Calculated properties

Formula & Case & Functional & Remark & Result \\
\hline
low-density amorphous InGaZnO4 (4.75 g/cm³) & O atom (neighbours Zn at 1.85 Å (which has 3 O), Zn at 1.93 Å (4 O), In at 2.04 Å (4 O); 2.91 Å from the defect) at an O vacancy (charge 0; the missing O was bonded to 1 In and 1 Ga; nearest metals In at 1.6 Å, Ga at 1.6 Å, In at 3.2 Å, Zn at 3.6 Å and Ga at 3.8 Å) & LAK with a full core hole on r2SCAN geometries & such values missed their lab check; a learned potential made the glass & O K-edge absorption onset shift relative to the same atom without the defect 0.06 eV; shift of the intensity-weighted mean energy of the O K-edge absorption vs. the same atom with the defect absent -0.11 eV \\
amorphous form of Ga2O3 & O atom (neighbours Ga at 1.84 Å (which has 4 O), Ga at 1.85 Å (4 O), Ga at 2.11 Å (6 O); 3.77 Å from the defect) at an O vacancy (charge +2; the missing O was bonded to 3 Ga; nearest metals Ga at 1.6 Å, Ga at 2.5 Å, Ga at 2.7 Å, Ga at 3.2 Å and Ga at 3.3 Å) & LAK with a full core hole on r2SCAN geometries & such values missed their lab check; a learned potential made the glass & O K-edge absorption onset shift relative to the same atom without the defect 0.32 eV; shift of the intensity-weighted mean energy of the O K-edge absorption vs. the same atom with the defect absent 0.09 eV \\
amorphous Ga-Zn-O with Ga:Zn = 5:1 & O atom (neighbours Ga at 1.84 Å (which has 4 O), Ga at 1.84 Å (4 O), Zn at 2.06 Å (4 O); 2.35 Å from the defect) at an O vacancy (charge +2; the missing O was bonded to 3 Ga and 1 Zn; nearest metals Zn at 2.3 Å, Ga at 2.4 Å, Ga at 2.5 Å, Ga at 2.6 Å and Ga at 3.2 Å) & LAK with a full core hole on r2SCAN geometries & such values missed their lab check; a learned potential made the glass; includes a lasting rearrangement of the glass & O K-edge absorption onset shift relative to the same atom without the defect -0.18 eV; shift of the intensity-weighted mean energy of the O K-edge absorption vs. the same atom with the defect absent -0.02 eV \\
amorphous mixed oxide of indium, gallium and zinc in the atomic proportions 5:1:6 & O atom (of those within 4 Å) whose 1s level changes most at an O vacancy (charge +2) & r2SCAN with a full core hole & such values missed their lab check; a learned potential made the glass; some sites aren't minima in HSE06; some sites include a lasting rearrangement of the glass & change in onset energy of an atom's O K-edge absorption on introducing the defect, highest of 28 sites 0.29 eV; 1σ(ΔE_onset) for O K-edge absorption over 28 sites 0.36 eV; E_onset(defect) − E_onset(defect-free) for the O K edge of the same atom, averaged over the 3 sites bound to 2 In and 1 Zn -0.49 eV; average defect-induced shift in the absorption onset of the O K edge, same atom with and without the defect, for the 3 absorbing sites bonded to 4 In -0.66 eV; O K-edge XAS onset shift versus the same atom in the defect-free cell, averaged over 5 sites with 1 In, 1 Ga and 2 Zn neighbours -0.49 eV; E_onset(defect) − E_onset(defect-free) for the O K edge of the same atom, averaged over the 5 sites bound to 1 In and 3 Zn -0.21 eV \\
amorphous In-Ga-Zn oxide (In:Ga:Zn = 2:3:1) & O atom (neighbours Ga at 1.86 Å (which has 4 O), Ga at 1.91 Å (4 O), In at 2.10 Å (5 O); 1.48 Å from the defect) at an O vacancy (charge +2; the missing O was bonded to 1 In and 2 Ga; nearest metals Ga at 1.9 Å, In at 2.0 Å, Ga at 2.2 Å, In at 2.9 Å and Ga at 3.6 Å) & LAK with a full core hole on r2SCAN geometries & such values missed their lab check; a learned potential made the glass; includes a lasting rearrangement of the glass & O K-edge absorption onset shift relative to the same atom without the defect 0.56 eV; shift of the intensity-weighted mean energy of the O K-edge absorption vs. the same atom with the defect absent 0.25 eV \\
amorphous In-Zn-O with In:Zn = 2:1 & O atom (neighbours In at 2.13 Å (which has 6 O), In at 2.13 Å (4 O), In at 2.17 Å (5 O), In at 2.39 Å (6 O); 2.36 Å from the defect) at an O vacancy (charge 0; the missing O was bonded to 3 In; nearest metals In at 1.6 Å, In at 2.0 Å, In at 2.1 Å, Zn at 3.6 Å and Zn at 3.6 Å) & r2SCAN with half a core hole & such values missed their lab check; a learned potential made the glass & O K-edge absorption onset shift relative to the same atom without the defect -1.14 eV; shift of the intensity-weighted mean energy of the O K-edge absorption vs. the same atom with the defect absent -0.48 eV \\
amorphous form of In2O3 & O atom (of a hydroxyl; neighbours In at 2.12 Å (which has 5 O), In at 2.19 Å (6 O); H at 0.988 Å; 0.99 Å from the defect) at interstitial H (charge +1; as a hydroxyl; nearest metals In at 2.5 Å, In at 2.6 Å, In at 2.7 Å, In at 2.8 Å and In at 3.0 Å) & r2SCAN with half a core hole & such values missed their lab check; a learned potential made the glass & O K-edge absorption onset shift relative to the same atom without the defect 2.52 eV; shift of the intensity-weighted mean energy of the O K-edge absorption vs. the same atom with the defect absent 1.61 eV \\
amorphous mixed oxide of indium, gallium and zinc in the atomic proportions 3:1:1 & O atom (neighbours Ga at 1.84 Å (which has 4 O), Zn at 2.04 Å (5 O), Zn at 2.17 Å (4 O), In at 2.22 Å (4 O); 2.71 Å from the defect) at an O vacancy (charge 0; the missing O was bonded to 2 In and 2 Zn; nearest metals In at 1.6 Å, In at 1.8 Å, Zn at 2.3 Å, Zn at 2.5 Å and Zn at 3.2 Å) & LAK with a full core hole on r2SCAN geometries & such values missed their lab check; a learned potential made the glass; includes a lasting rearrangement of the glass & O K-edge absorption onset shift relative to the same atom without the defect -0.28 eV; shift of the intensity-weighted mean energy of the O K-edge absorption vs. the same atom with the defect absent -0.19 eV \\
amorphous In-Ga-O with In:Ga = 2:1 & O atom (neighbours Ga at 1.90 Å (which has 5 O), Ga at 1.99 Å (4 O), In at 2.13 Å (6 O), In at 2.43 Å (6 O); 2.79 Å from the defect) at an O vacancy (charge +2; the missing O was bonded to 1 In and 2 Ga; nearest metals Ga at 2.3 Å, Ga at 2.4 Å, In at 2.4 Å, Ga at 3.1 Å and Ga at 3.1 Å) & r2SCAN with half a core hole & such values missed their lab check; a learned potential made the glass; the structure isn't a minimum in HSE06; includes a lasting rearrangement of the glass & O K-edge absorption onset shift relative to the same atom without the defect -0.37 eV; shift of the intensity-weighted mean energy of the O K-edge absorption vs. the same atom with the defect absent -0.06 eV \\